DFT results

At the r2SCAN+rVV10 level, HgC4N2H4Cl2 [Imma] shows an electrons per atom (filled shells, H 1s) of 0.7, a band centre from the valence band top (filled shells, H 1s) of -6.16 eV, an electrons per atom (filled shells, Cl 3p) of 5.7 and a band centre from the valence band top (filled shells, Cl 3p) of -1.43 eV.
At the r2SCAN level, skutterudite Ru4CeP12 shows an electrons per atom (filled shells, P 3p) of 3.3 and a band centre from the valence band top (filled shells, P 3p) of -3.90 eV.
At the r2SCAN+rVV10 level, CuHPO3·2H2O [P21/c] shows a hole mass (at 9° from the normal to the ab plane) of 10 m_e and a hole mass (at 9° from a) of 26 m_e.
According to r2SCAN, MnFe [Pmmn] has a states at the Fermi level per eV per atom of its element (Mn 3d) of 0.28 and a states at the Fermi level per eV per atom of its element (Fe 3d) of 0.35.
At the r2SCAN+rVV10 level, C3H4KN7O [P21] shows a mean Bader charge (K) of 0.87 e, a mean Bader charge (C) of 1.06 e, a mean Bader charge (O) of -1.27 e, a mean Bader charge (N) of -0.68 e and a mean Bader charge (H) of 0.49 e.
At the r2SCAN level, Ni4CoV3 [I4/mmm] shows a log moment slope with log volume of 2.24 and a hydrostatic bulk modulus of 219 GPa.
At the r2SCAN level, Cu2AgLaF8 [I-4] shows an energy above hull of 92 meV/atom, a cohesive energy of 4.33 eV/atom and a density of 5.29 g/cm³.
At the r2SCAN level, vacancy-ordered double perovskite cesium hexabromohafnate [Fm-3m] shows a r2SCAN gap without the coupling of 3.62 eV.